Computed values

| Formula | Space group | Case | Theory | Remark | Result |
|---|---|---|---|---|---|
| Fe-Co-Pd compound FeCoPd2 | No. 47 | - | DFT-r2SCAN | - | net magnetization 1.49 μ_B/atom |
| barium yttrium arsenide (BaYAs) | No. 139 | - | PET-OMat-S (machine-learned potential) | - | formation enthalpy -0.66 eV/atom |
| Cs2H2SeSO8 | No. 7 | - | DFT-PBE | doubtful: it includes the strain energy of another functional's geometry | enthalpy of mixing ΔH_mix from the P21/c end members CsHSO4 and CsHSeO4 0.723 meV atom⁻¹ |
| Pb6S5Se(110) surface | No. 10 | 11.1 Å film | DFT-PBE | - | electron affinity (EA) 4.00 eV |
| indium gallium oxide (InGaO3) | No. 148 | neutral native indium interstitial, 40-atom cell, from the pure elements | DFT-PBEsol | - | defect formation enthalpy ΔH_f 5.87 eV |
| MoCr2Si6 | C222 | neutral Mo vacancy, 36-atom cell, from the pure elements | DFT-PBEsol | - | defect formation enthalpy ΔH_f 3.11 eV |
| PtLi2H2 | I4/mmm | - | PET-OMat-S (machine-learned potential) | - | atomic volume 10.0 Å^3/atom |
| Mn-Co compound MnCo | No. 221 | (110) surface plane, 7.9 Å film | DFT-PBEsol | - | average nearest-neighbor distance 2.366 Å; film thickness (nucleus to nucleus) 6.033 Å; shortest interatomic distance 2.307 Å |
| Pb2ZrTiO6 | Amm2 | (010) surface, 4.0 Å film | DFT (LDA) | doubtful: it includes the strain energy of another functional's geometry | surface energy γ 1.27 J m⁻² |
| Cu-Au compound CuAu | No. 12 | - | DFT-PBE | - | density of states within about 0.2 eV of the Fermi energy 0.306 states/eV per atom |
| cadmium zinc mercury selenide (Cd6ZnHgSe8) | No. 1 | - | Stillinger-Weber (force field) | - | polycrystalline transverse sound velocity 2.217 km s⁻¹; θ_D from the mean sound velocity 244.6 K |
| AgAl | R-3m | neutral Ag-on-Al antisite, 32-atom cell, Al-rich | LDA+SOC | doubtful: it includes the strain energy of another functional's geometry | defect formation enthalpy ΔH_f 0.03 eV |